Simulation summary

| compound | case | functional | remark | eigenvalue of A(²⁹Si) closest to zero [MHz] | ²⁹Si hyperfine parameter A2 (principal values ordered by magnitude) [MHz] | ²⁹Si principal hyperfine coupling constant of largest magnitude [MHz] |
|---|---|---|---|---|---|---|
| 4H-SiC | complex formed by a Cl substitutional on C and an Al substitutional on Si, 4H polytype, charge -1, spin 1/2, on the hexagonal site of C and the quasi-cubic site of Si, about C1 symmetry, nucleus: Si with 4 C at 1.88 to 1.90 Å, 2.65 Å from the atom with the most spin | hybrid DFT (HSE06) | rough, as it's sensitive to the k-mesh; the isotropic part lacks core polarization | -26.5 | -26.8 | -30.4 |